cubic SrTiO₃(110) with a monoclinic La₂Si₂O₇(011) overlayer; r2SCAN+rVV10; work of separation 0.880 J/m²; shortest distance across 2.39 Å; interface dipole -0.210 eV
orthorhombic OsAs₂(101) with a cubic ScAuSn(100) overlayer; r2SCAN+rVV10; work of separation 2.15 J/m²; shortest distance across 2.57 Å; interface dipole -1.02 eV